Relaxed structures from a DFT study of Fe on Ga's site next to Si on Ga's site in GaN (P63mc)

They can include metastable forms, forms that only their symmetry keeps from distorting, and reference structures, such as a clean host or a free molecule. Many lattices were held, and may come from another functional. Learned potentials proposed many of the starting structures, and made any amorphous part.

A supercell with the defect (1 Fe, 34 Ga, 36 N and 1 Si atoms, net moment 4 μB), relaxed in r2SCAN:
72
Lattice="-7.9599 2.7574 5.1846 7.9599 -2.7574 5.1846 4.7759 8.2721 5.1846" pbc="T T T"
N -0.013 1.833 1.951
Ga -1.602 0.919 2.599
Ga 1.601 0.942 2.561
N 6.357 -1.839 4.543
N 1.58 0.914 4.526
N -3.13 3.639 4.501
N 0.017 3.674 4.548
N -1.62 0.908 4.552
N 4.779 0.914 4.558
N 3.199 3.702 4.559
Ga 4.765 -0.923 5.179
Ga -0.01 1.833 5.181
Ga 3.177 1.842 5.177
Ga 6.382 1.816 5.181
Ga -3.202 1.865 5.187
Ga -1.599 4.579 5.179
Ga 1.597 4.598 5.192
Ga 4.798 4.578 5.197
Ga 3.2 7.365 5.191
N 6.36 7.351 6.97
N 4.758 -0.938 7.138
N -3.188 1.842 7.135
N 0.005 1.829 7.142
N 3.17 1.833 7.147
N 6.376 1.837 7.128
N -1.59 4.589 7.138
N 1.589 4.602 7.141
N 4.785 4.588 7.138
N 7.959 4.598 7.14
N 0 7.365 7.145
N 3.187 7.35 7.136
N -4.782 4.608 7.199
Ga 7.96 6.439 7.748
Ga -1.595 0.924 7.775
Ga 1.589 0.897 7.794
Ga 4.782 0.915 7.769
Ga 7.964 0.918 7.779
Ga -3.2 3.696 7.777
Ga 0.004 3.672 7.775
Ga 3.18 3.679 7.798
Ga 6.371 3.666 7.787
Ga 9.557 3.677 7.778
Ga -4.776 6.432 7.779
Ga -1.592 6.427 7.767
Ga 1.59 6.436 7.782
Ga 4.773 6.426 7.756
Ga -0.023 9.201 7.777
N 0.021 3.645 9.729
N 6.379 3.674 9.739
N 9.578 3.684 9.734
N 3.182 3.756 9.723
N -1.584 6.42 9.723
N 4.789 6.448 9.703
N 7.947 6.439 9.697
N 1.568 6.473 9.736
N 1.519 0.705 9.752
N -3.06 9.234 9.787
N -0.149 9.265 9.782
Fe 3.202 1.843 10.34
Ga 0.012 1.804 10.37
Ga 1.596 4.605 10.37
Ga 4.775 4.6 10.367
Ga 7.966 4.601 10.365
Ga 3.188 7.347 10.37
Ga -0.026 7.361 10.379
Ga 6.366 7.36 10.355
Si -1.612 10.109 10.362
N 1.589 4.604 12.326
N 4.781 4.61 12.335
N 3.198 7.347 12.335
N 6.367 7.348 12.297
Ga 4.797 6.44 12.965

A supercell with the defect (1 Fe, 34 Ga, 36 N and 1 Si atoms, net moment 4 μB), relaxed in HSE06:
72
Lattice="-7.9599 2.7574 5.1846 7.9599 -2.7574 5.1846 4.7759 8.2721 5.1846" pbc="T T T"
N -0.012 1.832 1.953
Ga -1.602 0.918 2.598
Ga 1.601 0.943 2.565
N 6.354 -1.841 4.543
N 1.581 0.915 4.529
N -3.117 3.632 4.499
N 0.02 3.674 4.548
N -1.618 0.905 4.552
N 4.78 0.915 4.563
N 3.201 3.705 4.563
Ga 4.763 -0.923 5.179
Ga -0.01 1.834 5.179
Ga 3.179 1.844 5.178
Ga 6.382 1.817 5.182
Ga -3.197 1.866 5.186
Ga -1.596 4.579 5.177
Ga 1.598 4.598 5.192
Ga 4.799 4.579 5.198
Ga 3.197 7.365 5.19
N 6.361 7.351 6.97
N 4.758 -0.938 7.138
N -3.187 1.842 7.135
N 0.004 1.829 7.142
N 6.377 1.838 7.129
N -1.589 4.589 7.139
N 1.588 4.603 7.14
N 4.786 4.59 7.138
N 7.959 4.598 7.14
N 3.186 7.35 7.136
N 0 7.366 7.144
N 3.17 1.834 7.15
N -4.78 4.608 7.22
Ga 7.963 6.437 7.745
Ga -1.594 0.922 7.774
Ga 1.587 0.895 7.788
Ga 4.785 0.914 7.77
Ga 7.964 0.919 7.778
Ga -3.197 3.694 7.781
Ga 0.004 3.671 7.774
Ga 3.18 3.683 7.797
Ga 6.371 3.667 7.787
Ga 9.557 3.675 7.776
Ga -4.775 6.434 7.782
Ga -1.592 6.427 7.766
Ga 1.589 6.436 7.781
Ga 4.773 6.426 7.754
Ga -0.022 9.201 7.774
N 1.508 0.703 9.747
N 0.019 3.644 9.73
N 6.378 3.676 9.739
N 9.576 3.684 9.733
N 3.182 3.768 9.718
N -1.584 6.42 9.724
N 7.947 6.439 9.696
N 1.567 6.473 9.736
N 4.79 6.451 9.702
N -3.062 9.233 9.786
N -0.148 9.265 9.781
Fe 3.194 1.837 10.349
Ga 0.004 1.802 10.371
Ga 1.597 4.605 10.367
Ga 4.774 4.603 10.363
Ga 7.964 4.601 10.363
Ga 3.187 7.346 10.367
Ga -0.026 7.359 10.378
Ga 6.366 7.361 10.353
Si -1.614 10.107 10.359
N 1.59 4.603 12.326
N 4.782 4.611 12.335
N 3.198 7.346 12.335
N 6.367 7.347 12.296
Ga 4.797 6.44 12.961

A supercell with the defect (1 Fe, 34 Ga, 36 N and 1 Si atoms, net moment 4 μB), relaxed in PBEsol:
72
Lattice="-7.9599 2.7574 5.1846 7.9599 -2.7574 5.1846 4.7759 8.2721 5.1846" pbc="T T T"
N -0.013 1.834 1.951
Ga -1.601 0.92 2.598
Ga 1.6 0.943 2.561
N 6.36 -1.838 4.543
N 1.58 0.914 4.525
N -3.146 3.651 4.506
N 0.013 3.676 4.548
N -1.62 0.911 4.552
N 4.78 0.915 4.555
N 3.199 3.701 4.555
Ga 4.766 -0.922 5.179
Ga -0.01 1.834 5.181
Ga 3.177 1.842 5.175
Ga 6.381 1.817 5.181
Ga -3.204 1.87 5.187
Ga -1.604 4.582 5.18
Ga 1.597 4.597 5.192
Ga 4.797 4.578 5.197
Ga 3.199 7.367 5.191
N 6.361 7.35 6.979
N 4.759 -0.936 7.138
N -3.188 1.843 7.134
N 0.006 1.83 7.142
N 3.17 1.833 7.141
N 6.375 1.838 7.129
N -1.59 4.59 7.137
N 1.59 4.6 7.141
N 4.783 4.587 7.139
N 7.96 4.598 7.14
N 0.001 7.364 7.145
N 3.186 7.351 7.137
N -4.782 4.607 7.186
Ga -1.593 0.924 7.775
Ga 1.592 0.9 7.794
Ga 4.78 0.917 7.771
Ga 7.963 0.919 7.779
Ga -3.2 3.696 7.773
Ga 0.003 3.672 7.774
Ga 3.179 3.674 7.801
Ga 6.371 3.667 7.787
Ga 9.558 3.676 7.778
Ga -4.776 6.432 7.776
Ga -1.592 6.428 7.768
Ga 1.591 6.435 7.782
Ga 4.772 6.425 7.758
Ga 7.963 6.438 7.75
Ga -0.021 9.201 7.775
N 0.019 3.647 9.728
N 3.184 3.734 9.728
N 6.38 3.675 9.738
N 9.578 3.684 9.734
N -1.583 6.421 9.724
N 4.788 6.446 9.704
N 7.949 6.439 9.699
N 1.571 6.468 9.736
N 1.531 0.72 9.754
N -3.065 9.234 9.784
N -0.141 9.261 9.778
Ga 0.014 1.808 10.371
Fe 3.194 1.835 10.353
Ga 1.599 4.597 10.368
Ga 4.774 4.594 10.367
Ga 7.966 4.601 10.365
Ga 3.187 7.348 10.369
Ga -0.023 7.357 10.379
Ga 6.366 7.359 10.355
Si -1.608 10.11 10.363
N 1.589 4.603 12.325
N 4.781 4.61 12.335
N 3.198 7.348 12.335
N 6.367 7.35 12.299
Ga 4.796 6.441 12.963

A supercell with the defect (1 Fe, 34 Ga, 36 N and 1 Si atoms, net moment 4 μB), relaxed in RPBE:
72
Lattice="-7.9599 2.7574 5.1846 7.9599 -2.7574 5.1846 4.7759 8.2721 5.1846" pbc="T T T"
N -0.014 1.833 1.951
Ga -1.602 0.919 2.599
Ga 1.599 0.941 2.559
N 6.359 -1.838 4.543
N 1.579 0.914 4.523
N -3.144 3.648 4.503
N 0.014 3.675 4.549
N -1.623 0.91 4.553
N 4.78 0.915 4.556
N 3.199 3.704 4.556
Ga 4.765 -0.922 5.179
Ga -0.012 1.833 5.18
Ga 3.176 1.843 5.174
Ga 6.383 1.815 5.18
Ga -3.207 1.869 5.187
Ga -1.604 4.581 5.179
Ga 1.597 4.598 5.192
Ga 4.798 4.578 5.197
Ga 3.203 7.366 5.191
N 6.361 7.35 6.971
N 4.758 -0.937 7.138
N -3.188 1.843 7.134
N 0.007 1.829 7.142
N 3.169 1.834 7.141
N 6.376 1.838 7.128
N -1.59 4.589 7.137
N 1.591 4.601 7.141
N 4.784 4.587 7.139
N 7.96 4.598 7.141
N 0.001 7.365 7.146
N 3.187 7.351 7.137
N -4.782 4.608 7.19
Ga 7.96 6.439 7.748
Ga -1.594 0.925 7.774
Ga 1.592 0.899 7.795
Ga 4.78 0.917 7.769
Ga 7.963 0.919 7.779
Ga -3.2 3.696 7.774
Ga 0.004 3.672 7.773
Ga 3.18 3.675 7.801
Ga 6.372 3.667 7.788
Ga 9.557 3.677 7.778
Ga -4.777 6.434 7.776
Ga -1.591 6.427 7.767
Ga 1.591 6.435 7.783
Ga 4.774 6.425 7.757
Ga -0.022 9.202 7.778
N 0.021 3.645 9.728
N 3.184 3.741 9.728
N 6.381 3.675 9.739
N 9.58 3.684 9.734
N -1.582 6.419 9.723
N 4.789 6.447 9.703
N 7.948 6.439 9.697
N 1.57 6.471 9.737
N 1.527 0.709 9.755
N -3.058 9.235 9.787
N -0.148 9.264 9.782
Fe 3.186 1.834 10.349
Ga 0.016 1.806 10.371
Ga 1.598 4.601 10.369
Ga 4.775 4.596 10.368
Ga 7.968 4.601 10.366
Ga 3.189 7.346 10.37
Ga -0.024 7.36 10.379
Ga 6.366 7.36 10.355
Si -1.61 10.107 10.364
N 1.588 4.604 12.325
N 4.781 4.611 12.336
N 3.199 7.347 12.336
N 6.367 7.35 12.297
Ga 4.798 6.441 12.967
